First-principles data

the reaction CH3CH2OH* + Cl* → CH3CH2O* + HCl* on Ru(0001) was studied in RPBE//rev-vdW-DF2 (remark: not checked against measurements), where its reaction energy (each species adsorbed separately) equals 1.25 eV.
Within RPBE//rev-vdW-DF2, Cl elimination from adsorbed cyclo[CH(SiCl)CHCHCHCH] to adsorbed cyclo[CH(Si)CHCHCHCH] plus adsorbed Cl on the Si-terminated CoSi2(111) surface (remark: not checked against measurements) is found to have a reaction energy (each species adsorbed separately) of -0.38 eV.
scission of SiH3* into SiH2* and H* on the (011) face of IrSi terminated by Si (axes b < a < c) was studied in rev-vdW-DF2 (remark: not checked against measurements), where its reaction energy (each species adsorbed separately) equals -0.28 eV.
Within r2SCAN+rVV10, the reaction GaCl3(g) → GaCl2* + Cl* (dissociative adsorption) at the two atoms of one dimer (bare Ge and bare Ge) on otherwise H-covered Ge(001)-2×1 (2.56 nm² cell) (remark: not checked against measurements) is found to have a reaction energy (from the separated reactants to the product, at the best site found) of -2.10 eV.
the elementary step CCO* + * → CO* + C* on W(110) was studied in r2SCAN+rVV10//rev-vdW-DF2 (remark: not checked against measurements), where its reaction energy (each species adsorbed separately) equals -0.43 eV.
the formation of MoOCl2* and H2O* from MoO(OH)Cl2* and H* on Si-terminated MoSi2(10-11) (hexagonal phase) was studied in RPBE//rev-vdW-DF2 (remark: this method puts whole depositions too far uphill), where its reaction energy (each species adsorbed separately) equals 0.14 eV.
Within r2SCAN on r2SCAN+rVV10 geometries, the reaction Si-C + H2O → Si-OH + H-C of one molecule with one Si-C bond in organosilicate glass (SiCOH) with CH2 as a quarter of its bridges (modelled as Si32C16O48H32) (at one 1.86 Å bond picked as typical, with the attacked Si bonded to 3 O and 1 C, and the leaving C to 2 H and 2 Si at angles of 106°, 109° and 117° to the bond) (remark: the same calculation in r2SCAN+rVV10 missed its lab check on reaction energies; the glass is a bond-switching model) is found to have a reaction energy (from the free gas and the empty glass, negative if favourable) of -0.19 eV.
Within HSE06-D3(BJ)//r2SCAN+rVV10, the reaction N-H* + Ru(EtCp)2 → N-Ru(EtCp)* + EtCpH (Ru(EtCp)2 = bis(ethylcyclopentadienyl)ruthenium) on AlN(0001) with a mixed 3:1 NH2:NH3 termination, one group on every top Al atom (lateral cell area: 1.00 nm²) (remark: not checked against measurements; the gaseous product is hardly bound there; the polar slab has an unscreened field) is found to have a reaction energy (from the separated reactants to the adsorbed products) of 2.77 eV.
Within optB88-vdW//r2SCAN+rVV10, the reaction [C4H9S]* + Hf(NEtMe)4 → NEtMe* + [C4H9S]Hf(NEtMe)3* (Hf(NEtMe)4 = tetrakis(ethylmethylamido)hafnium) at a full inhibitor layer of butanethiol (bound by BuSH → C4H9S* + ½ H2; 6.1 per nm²), less one molecule per cell, on clean Cu(111) (lateral cell area: 1.48 nm²) (remark: not checked against measurements; a product has no bond to the surface, and might desorb; a surface atom is drawn up, over an unknown barrier) is found to have a reaction energy (from the separated reactants to the adsorbed products) of 0.89 eV.
Within HSE06-D3(BJ)//r2SCAN+rVV10, the reaction O-H* + MoF6 → O-MoF5* + HF at a full inhibitor layer of butylphosphonic acid (bound by BuPO3H2 + OH* → PC4H10O3* + H2O; 3.4 per nm²), less one molecule per cell, on amorphous SiO2 with 4.1×10¹⁴ OH/cm² (lateral cell area: 1.45 nm²) (remark: not checked against measurements; one patch of a glass that a learned potential made; the slab has a lower form) is found to have a reaction energy (from the separated reactants to the adsorbed products) of -0.02 eV.
The reaction N-H* + Mo(NtBu)2(NMe2)2 → N-Mo(NtBu)2(NMe2)* + HNMe2 (Mo(NtBu)2(NMe2)2 = bis(tert-butylimido)bis(dimethylamido)molybdenum) at a full inhibitor layer of acetic acid (bound by AcOH + NH2* → C2H3O2* + NH3; 4.3 per nm²), less one molecule per cell, on a-Si3N4 with an areal density of 4.3 per nm² for NH2 and 4.3 per nm² for NH (lateral cell area: 1.16 nm²) was studied in r2SCAN+rVV10 (remark: not checked against measurements; its edge-sharing tetrahedra may be unusually reactive; one patch of a glass that a learned potential made; the slab has a lower form), where its reaction energy (from the separated reactants to the adsorbed products) equals 0.26 eV.
Within rev-vdW-DF2//r2SCAN+rVV10, the reaction OH* + BuPO3H2 → O2P(OH)Bu* + H2O (BuPO3H2 = butylphosphonic acid) on wurtzite CoO(0001) with 5.7 bridging OH per nm² (a model of native cobalt oxide) (lateral cell area: 1.40 nm²) (remark: not checked against measurements; this method nearly closes the oxide's gap) is found to have a reaction energy (from the separated reactants to the adsorbed products) of -2.29 eV, a reaction energy (from the separated reactants to the separated products) of -1.14 eV and a desorption energy of the gaseous product of 1.14 eV.
H2O(a) → OH(a) + H(a) on IrAl(110)-Al/Ir was studied in rev-vdW-DF2 (remark: not checked against measurements), where its reaction energy (each species adsorbed separately) equals -0.61 eV.
BH3* + Br* → BH2* + HBr* on Mo(321) was studied in rev-vdW-DF2 (remark: not checked against measurements), where its reaction energy (each species adsorbed separately) equals 2.09 eV.
loss of one Cl atom from adsorbed SiCl2I2 to the surface, forming SiClI2* and Cl*, on Si-terminated Mo3Si(110) was studied in optB88-vdW//rev-vdW-DF2 (remark: not checked against measurements), where its reaction energy (each species adsorbed separately) equals -0.36 eV.
Within optB88-vdW//rev-vdW-DF2, the reaction CH4* → CH3* + H* on Ir(111) (remark: not checked against measurements) is found to have a reaction energy (each species adsorbed separately) of -0.08 eV.